Computed values

Formula & Case & Functional & Remark & Length of the breaking O-H bond in the transition state [angstrom] & Modulus of the imaginary harmonic frequency of the transition structure on a rigid slab [cm^-1] & Q$_{ads}$^TS (Bader, net) [e] & ZPVE correction to the forward barrier height [eV] \\
\hline
dissociation of adsorbed CH$_3$CH$_2$OH into adsorbed CH$_3$CH$_2$O and H on O-precovered Ru(0001) (9.8 O atoms per nm²) & 1.02 nm² cell & rev-vdW-DF2 & - & 1.50 & 1058 & -0.23 & -0.23 \\
the reaction CH3CH2OH* → CH3CH2O* + H* on Mo(110) precovered with 1.8 CH2CHCHCH2 per nm² & 1.12 nm² cell & rev-vdW-DF2 & the layer has a lower arrangement that the search missed & 1.18 & 1094 & -0.38 & -0.18 \\
surface decomposition of COOH* to CO$_2$* + H* on the Al termination of NiAl(100) & - & rev-vdW-DF2 & - & 1.19 & 1254 & -1.77 & -0.19 \\
surface reaction CHCOH_ads → CHCO_ads + H_ads on RuAl(110), Al/Ru termination & - & rev-vdW-DF2 & - & 1.32 & 1520 & -1.09 & -0.20 \\